First-principles data

[transition-state theory on r²SCAN+rVV10] amorphous HfO2 surface with an OH density of 6.7 nm⁻², reaction MoCl5 → MoCl4* + Cl* at a full inhibitor layer of trimethoxy(propyl)silane (bound by Si(nPr)(OMe)3 + H* → SiC5H13O2* + CH4O; 2.5 per nm²), 1.19 nm² cell, gas at 10 Pa (remark: not checked against measurements; a product has no bond to the surface, and might desorb; a surface atom is drawn up, over an unknown barrier; from a constrained structure, not a true saddle; one patch of a glass that a learned potential made; with estimated vibrations): log10 of the net rate per site in s⁻¹, ignoring competing reactions (250 °C) = -9.2, log10 of the net rate per site in s⁻¹, ignoring competing reactions (400 °C) = -7.6, log10 of the net rate per site in s⁻¹, ignoring competing reactions (550 °C) = -6.6
[optB88-vdW//r²SCAN+rVV10] clean (100)-oriented TiN surface, tris(methylcyclopentadienyl)yttrium adsorbed, 1.16 nm² cell (remark: not checked against measurements): molecular adsorption energy (negative if bound) = -1.16 eV
[optB88-vdW//r²SCAN+rVV10] bare W(110), reaction C2H5S* → C2H5* + S* at a full inhibitor layer of diethyl disulfide (bound by Et2S2 → 2 C2H5S*; 2.7 per nm²), 1.48 nm² cell (remark: r2SCAN+rVV10 missed its lab check on layers' densities and losses): activation barrier = 0.31 eV
[transition-state theory on rev-vdW-DF2//r²SCAN+rVV10] amorphous SiO2 surface with an OH density of 4.1 nm⁻², reaction O-[C6H15Si]* + Ru(EtCp)2 → O-Ru(EtCp)* + [C6H15Si]EtCp (Ru(EtCp)2 = bis(ethylcyclopentadienyl)ruthenium) at a full inhibitor layer of (tert-butyl)(dimethylamino)dimethylsilane (bound by SiMe2(tBu)(NMe2) + H* → SiC6H15* + C2H7N; 2.1 per nm²), less one molecule per cell,, 1.45 nm² cell, gas at 10 Pa (remark: not checked against measurements; from a constrained structure, not a true saddle; one patch of a glass that a learned potential made; the slab has a lower form; with estimated vibrations): log10 of the rate constant of the reaction from the adsorbed state in s⁻¹ (250 °C) = -37.7
[rev-vdW-DF2//r²SCAN+rVV10] (0001) surface of ruthenium with all fcc hollow sites occupied by hydrogen atoms, reaction Ru(tmm)(CO)3 → C7H5O3Ru* + H* (by C-H scission; Ru(tmm)(CO)3 = tricarbonyl(trimethylenemethane)ruthenium), 1.01 nm² cell (remark: not checked against measurements): reaction energy (from the separated reactants to the adsorbed products) = 1.32 eV